Computed values

| Crystal | Space group | Case | Functional | Remark | Result |
|---|---|---|---|---|---|
| amorphous In-Ga-Zn oxide (In:Ga:Zn = 2:3:1) | - | O atom (bonded to 1 In, 1 Ga and 1 Zn at 1.81 to 2.08 Å), defect-free, quenched sample 7 | r2SCAN with semicore states | such values missed their lab check; a learned potential made the glass | quadrupole coupling C_Q of ¹⁷O -5.21 MHz |
| Ni3Si | Pm-3m | Mo on Si's site | PBEsol on r2SCAN geometries | not checked against measurements | solution energy (against bulk Mo and bulk Si) 2.07 eV |